First-principles data

monoclinic GeLi₂S₂Se₂Zn (space group C2) | HSE06 (remark: doubtful) | CBM effective mass: 0.25 m_0
CaBi2S4 (space group Cmcm) | r2SCAN | CBM effective mass: 0.26 m_0
triclinic CdS₂Se₄Zn₅ (space group P1) | r2SCAN | CBM effective mass: 0.14 m_0
Be4S3O (space group Amm2) | r²SCAN+rVV10 | CBM effective mass: 0.54 m_0
orthorhombic Ag₂Br₃Cl₃Na₄ (space group Amm2) | PBEsol | CBM effective mass: 0.32 m_0
orthorhombic Na₃S₂Se₂Ta (space group Fmm2) | LDA | CBM effective mass: 1.60 m_0
rhombohedral As₄Ga₇Sb₃ (space group R3m) | HISS | CBM effective mass: 0.06 m_0
BaB2SiSe6 (space group P1) | optB86b-vdW (remark: doubtful) | CBM effective mass: 0.51 m_0
Sn2HfSiO8 (space group Cmm2) | PBEsol | CBM effective mass: 0.31 m_0
WMo3Te8 (space group Imm2) | SOGGA (remark: doubtful) | CBM effective mass: 0.49 m_0
Mg2NaAlTe4 (space group I-42m) | TASK | CBM effective mass: 0.66 m_0
rhombohedral SSeTe₂Zn₄ (space group R3m) | PBEsol | CBM effective mass: 0.09 m_0
rhombohedral O₁₈Se₃Te₅ (space group R3) | rVV10 | CBM effective mass: 2.04 m_0
tetragonal CsF₅Pb₂ (space group I4/mmm) | LDA (VWN) | CBM effective mass: 0.42 m_0
Be2Zn3STe4 (space group R3m) | HSE06 | CBM effective mass: 0.24 m_0
orthorhombic As₂KMg₃PZn (space group Pmm2) | PBEsol (remark: doubtful) | CBM effective mass: 0.22 m_0
monoclinic AlInS₂ (space group Cm) | r²SCAN+rVV10 | CBM effective mass: 0.21 m_0
tetragonal GeMgO₄Rb₂ (space group I4̄) | r²SCAN+D3(BJ)-ATM | CBM effective mass: 0.39 m_0
trigonal S₃SeZr₂ (space group P3̄m1) | HSE06+D3(BJ) | CBM effective mass: 0.46 m_0
rhombohedral Bi₂CaO₆Zr (space group R3) | LDA | CBM effective mass: 0.96 m_0
rhombohedral AsBaBiO₆Sr (space group R3) | LDA | CBM effective mass: 0.37 m_0
tetragonal Ba₂Br₂MgS₂ (space group I4/mmm) | LDA | CBM effective mass: 0.71 m_0
monoclinic PbSe₃SrTeZn₂ (space group Pm) | PBEsol | CBM effective mass: 0.24 m_0
AgInGa4Te3SSe4 (space group Cm) | r²SCAN+D4 | CBM effective mass: 0.14 m_0
orthorhombic CdCu₂GeS₂Te₂ (space group Fmm2) | r2SCAN (remark: doubtful: the gap is so narrow that the bands may be inverted) | CBM effective mass: 0.08 m_0
MgPb3S2Se2 (space group Pmm2) | HSE06 | CBM effective mass: 0.15 m_0
rhombohedral BaCl₄Sr (space group R3̄m) | HSE12 | CBM effective mass: 0.39 m_0
orthorhombic Au₄K₂Rb₂S₃Se (space group Imm2) | r2SCAN | CBM effective mass: 0.42 m_0
rhombohedral AsBiO₆Sc₂ (space group R3m) | HSE06 | CBM effective mass: 0.65 m_0
monoclinic CdMgSSe₂Zn (space group C2) | r²SCAN+D4 | CBM effective mass: 0.17 m_0
monoclinic Au₂BaI₂O₄Sr₃ (space group Cm) | r2SCAN (remark: doubtful) | CBM effective mass: 0.63 m_0
orthorhombic SrAl₂O₄ (strontium aluminate) (space group Pnma) | r2SCAN | CBM effective mass: 0.67 m_0